Simulation summary

Compound & Space group & lab value & Theory & Result \\
\hline
C15 ScAl$_{2}$ & - & formation enthalpy -141.6 kJ/mol (reaction calorimetry) & PET-OMAD-S (machine-learned potential) & formation enthalpy -0.49 eV/atom \\
rhombohedral Mg$_{3}$ZnO$_{4}$ & R$\bar{3}$m, rhombohedral & - & PBE+D3(BJ) & mean atomic volume 9.4 Å³ per atom \\